Calculated properties

amorphous HfO2/amorphous InGaZnO4 heterostructure, O atom (bonded to 1 H at 0.98 Å, 1 Ga at 1.96 Å, 1 Zn at 1.97 Å and 1 In at 2.26 Å; bonded to the added H; 4.9 Å into the amorphous InGaZnO4 from the interface) at an O vacancy with added 2 H (charge +4; 5.5 Å into the amorphous InGaZnO4 from the interface) in a stack; HSE06 (remark: one small model of the interface; includes a wider rearrangement of the stack; atoms move off their sites; the passivant doesn't stay bonded at the defect); intrinsic-atomic-orbital (IAO) charge of O (ground state) -0.83 e
In2O3(001) (bixbyite, Ia-3) with an amorphous Al2O3 overlayer, O atom (bonded to 1 H at 0.98 Å and 2 Al at 1.84 to 1.90 Å; bonded to the added H; 1.7 Å into the amorphous Al2O3 from the interface) at W on In's site with added H (charge +3; spin moment 1 μB; at the interface) in a stack; HSE06 (remark: one small model of the interface; includes a wider rearrangement of the stack); intrinsic-atomic-orbital (IAO) charge of O (ground state) -0.77 e
amorphous Al2O3 on amorphous InGa3Zn2O8, O atom (bonded to 1 H at 0.97 Å, 1 Ga at 1.95 Å and 2 Zn at 2.02 to 2.10 Å; bonded to the added H; 2.4 Å into the amorphous InGa3Zn2O8 from the interface) at W on Ga's site with added H (charge +4; 2.5 Å into the amorphous InGa3Zn2O8 from the interface) in a stack; HSE06 (remark: one small model of the interface; includes a wider rearrangement of the stack; an unsure alignment; a lower structure may be missing); intrinsic-atomic-orbital (IAO) charge of O (ground state) -0.89 e
amorphous HfO2/amorphous SiO2 heterostructure, O atom (bonded to 3 Hf at 2.06 to 2.11 Å; 3.9 Å from the defect's centre; 2.1 Å into the amorphous HfO2 from the interface) at interstitial H (charge +1; 5.8 Å into the amorphous HfO2 from the interface) in a stack; HSE06 (remark: one small model of the interface); intrinsic-atomic-orbital (IAO) charge of O (ground state) -0.77 e
amorphous HfO2 on single-layer WSe2, O atom (bonded to 2 Hf at 1.95 to 1.99 Å with an angle of 108°; 4.0 Å from the defect's centre; 0.8 Å into the amorphous HfO2 from the interface) at a Se vacancy with added 2 H (charge -1; spin moment 1 μB; 2.0 Å into the monolayer WSe2 from the interface) in a stack; HSE06 on HSE06+D3(BJ) geometries (remark: one small model of the interface); intrinsic-atomic-orbital (IAO) charge of O (ground state) -0.76 e
amorphous SiO2 on amorphous InGaZnO4 (model 2), O atom (bonded to 1 H at 0.98 Å and 1 Si at 1.66 Å with an angle of 115°; bonded to the added H; 0.4 Å into the amorphous InGaZnO4 from the interface) at an O vacancy with added 2 H (charge +4; 0.2 Å into the amorphous SiO2 from the interface) in a stack; HSE06 (remark: one small model of the interface; atoms move off their sites; the passivant doesn't stay bonded at the defect); intrinsic-atomic-orbital (IAO) charge of O (ground state) -0.80 e
Al2O3/Si(001) stack, O atom (bonded to 3 Al at 1.85 to 1.96 Å; 2.8 Å from the defect's centre; 6.0 Å into the amorphous Al2O3 from the interface) at an O vacancy (charge 0; 3.8 Å into the amorphous Al2O3 from the interface) in a stack; HSE06 (remark: one small model of the interface; includes a wider rearrangement of the stack); intrinsic-atomic-orbital (IAO) charge of O (ground state) -0.87 e